r²SCAN run on Y3ScO6 (space group Ia-3) finished: hole self-trapping energy = 0.50 eV, depth of the self-trapped hole's level = 1.48 eV
r²SCAN run on Hf2Se (space group No. 194) finished: formation energy = -0.9 eV per atom
r²SCAN+rVV10 run on BiNb2Ta7 (space group No. 12) finished: net magnetic moment = 0.0 μB per atom
effective-mass theory with HSE06 parameters and dopant level, in ionisation statistics run on silicon containing 7×10¹³ boron atoms/cm³ and strained by +0.42% finished: freeze-out temperature = 51.5 K
PET-MAD (on structures that it relaxed, not DFT) run on In2Nb2C(0001) slab (space group No. 166) finished: barrier to splitting gaseous H2 by a learned potential, which relaxed the structures = 0.86 eV
r²SCAN+rVV10 run on KCl3 (space group No. 165) finished: net magnetic moment = 0.0 μB per atom
PBE run on Th3BaSi4 (space group No. 59) finished: volume = 28 Å³ per atom
r²SCAN+rVV10 run on FeIBr (space group No. 17) finished: net magnetic moment = 0.0 μB per atom